Calculated properties

At the PBEsol level, Si substituting for Ga in Ta5Ga2C3 (R-3m) (1 in 8) shows a substitution energy of 0.1 eV.
According to optB86b-vdW, a tellurium-on-sulfur substitution in ScInS2 (P63/mmc, no. 194) (site fraction 1/16) (remark: doubtful: it includes the strain energy of another functional's geometry) has a substitution energy of 1.5 eV.
At the r2SCAN level, a bismuth-on-tellurium substitution (site 1 of 2) in CsRbAg2ZrTe4 (P2, no. 3) (site fraction 1/16) shows a substitution energy of 2.0 eV.
According to r2SCAN+D3(BJ), an arsenic-on-tellurium substitution (site 1 of 2) in Hf5S2Se6Te2 (P3m1, no. 156) (site fraction 1/6) has a substitution energy of 1.1 eV.
According to GAM, a tin-on-indium substitution in InGa2AlP4 (P3m1, no. 156) (site fraction 1/4) has a substitution energy of 1.1 eV.
According to HSE06, Re substituting for Cd in zinc-blende CdS (F-43m) (1 in 16) (remark: doubtful: it includes the strain energy of another functional's geometry) has a substitution energy of 4.5 eV.
According to PET-OMat-S (machine-learned potential), an indium-on-gallium substitution (5-fold site) in La2Au4ZnGa3 (P-4m2, no. 115) (site fraction 1/12) has a substitution energy of 0.4 eV.
At the PBEsol level, a copper-on-gold substitution in Au2In (I4/mmm, no. 139) (site fraction 1/18) shows a substitution energy of 0.3 eV.
At the PBEsol level, a nitrogen-on-sulfur substitution in Sc5Sb3S (P-31m, no. 162) (site fraction 1/6) shows a substitution energy of 0.6 eV.
At the PBEsol level, As substituting for Ge in SrRh2SiGe (I4mm) (1 in 5) shows a substitution energy of -0.1 eV.
According to PET-MAD-S 1.6 (machine-learned potential), a sulfur-on-antimony substitution (site 2 of 2) in Ga2PSb (P3m1, no. 156) (site fraction 1/8) has a substitution energy of -0.6 eV.
According to r2SCAN+D3(BJ), a bromine-on-sulfur substitution in Cu2ZnSiS2Te2 (C2, no. 5) (site fraction 1/8) has a substitution energy of 1.6 eV.
At the HSE06 level, a germanium-on-gallium substitution in LaRu2Ga3 (P6/mmm, no. 191) (site fraction 1/18) shows a substitution energy of 0.0 eV.
According to r2SCAN+D3(BJ), an aluminum-on-platinum substitution (site 2 of 2) in HfPt3S8 (C2/m, no. 12) (site fraction 1/9) has a substitution energy of -1.5 eV.
At the r2SCAN level, a lutetium-on-gold substitution in L10 AuCu (P4/mmm, no. 123) (site fraction 1/16) shows a substitution energy of -1.1 eV.
At the PBEsol level, As substituting for In in In2S3 (R-3c) (1 in 12) shows a substitution energy of 1.4 eV.
At the MS-PBEl level, a bismuth-on-silicon substitution (site 1 of 2) in Ge3Si2 (I-4m2, no. 119) (site fraction 1/20) (remark: doubtful: it includes the strain energy of another functional's geometry) shows a substitution energy of 1.5 eV.
According to TM, Au substituting for Pd in Ba4PdAg3 (Pmm2) (1 in 4) (remark: doubtful: it includes the strain energy of another functional's geometry) has a substitution energy of -0.4 eV.
At the r2SCAN+D4 level, a carbon-on-nitrogen substitution (site 1 of 2) in Al4N3P (Cmc21, no. 36) (site fraction 1/18) (remark: doubtful: it includes the strain energy of another functional's geometry) shows a substitution energy of 3.8 eV.
According to r2SCAN, a magnesium-on-bismuth substitution (site 1 of 2) in rhombohedral barium bismuthate (R-3, no. 148) (site fraction 1/6) has a substitution energy of -2.9 eV.
According to LDA, a carbon-on-nitrogen substitution in Ti4SnSiN2 (P-6m2, no. 187) (site fraction 1/8) (remark: doubtful: it includes the strain energy of another functional's geometry) has a substitution energy of 2.2 eV.
According to PBEsol, a molybdenum-on-indium substitution (site 2 of 2) in ε-indium monoselenide (site fraction 1/16) (remark: doubtful: it includes the strain energy of another functional's geometry) has a substitution energy of 3.1 eV.
According to r2SCAN, a titanium-on-zirconium substitution in Y3ZrO (R-3m, no. 166) (site fraction 1/7) has a substitution energy of -0.5 eV.
At the TM level, N substituting for C (next to 4 Si) in Ta2TiSi2C5 (P3m1) (1 in 15) (remark: doubtful: it includes the strain energy of another functional's geometry) shows a substitution energy of -1.2 eV.